Calculated properties

crystal, symmetry, theory, result
Ba8AuP5, I-4, r²SCAN+rVV10, mean Bader charge on barium atoms 1.27 e; mean Bader charge on gold atoms -0.95 e; mean Bader charge on phosphorus atoms -1.85 e
TaNi6Ga, P-6m2, DFT (r2SCAN), mean Bader charge on tantalum atoms 1.30 e; mean Bader charge on nickel atoms -0.30 e; mean Bader charge on gallium atoms 0.52 e
La2AlP3, C2/c, DFT (r2SCAN), mean Bader charge on lanthanum atoms 1.74 e; mean Bader charge on aluminum atoms 2.17 e; mean Bader charge on phosphorus atoms -1.88 e
Hf2Ru5SiB2, P4/mbm, DFT (r2SCAN), mean Bader charge on hafnium atoms 1.74 e; mean Bader charge on ruthenium atoms -0.62 e; mean Bader charge on silicon atoms 0.37 e; mean Bader charge on boron atoms -0.36 e
CeCo2GeN, Cmcm, DFT (r2SCAN), mean Bader charge on cerium atoms 1.71 e; mean Bader charge on cobalt atoms 0.09 e; mean Bader charge on germanium atoms -0.41 e; mean Bader charge on nitrogen atoms -1.48 e
Ca2ZnGa, P4/mmm, DFT (r2SCAN), mean Bader charge on calcium atoms 1.30 e; mean Bader charge on zinc atoms -1.20 e; mean Bader charge on gallium atoms -1.40 e
Nb4Co5Sb5, I-4, DFT (r2SCAN), mean Bader charge on niobium atoms 1.18 e; mean Bader charge on cobalt atoms -0.71 e; mean Bader charge on antimony atoms -0.24 e
Ca5Pb3, P6_3mc, DFT (r2SCAN), mean Bader charge on calcium atoms 1.33 e; mean Bader charge on lead atoms -2.21 e
MgRhGa2, P2_1/c, DFT (r2SCAN), mean Bader charge on magnesium atoms 1.58 e; mean Bader charge on rhodium atoms -1.59 e; mean Bader charge on gallium atoms 0.00 e
HfMoGa2, Pnma, DFT (r2SCAN), mean Bader charge on hafnium atoms 1.44 e; mean Bader charge on molybdenum atoms -0.16 e; mean Bader charge on gallium atoms -0.64 e
K4TlNp3O12, Im-3m, r²SCAN+U, mean Bader charge on potassium atoms 0.87 e; mean Bader charge on thallium atoms 1.31 e; mean Bader charge on neptunium atoms 2.81 e; mean Bader charge on oxygen atoms -1.10 e
C10H14AuF3N5O2P, P-1, r²SCAN+rVV10, mean Bader charge on fluorine atoms -0.68 e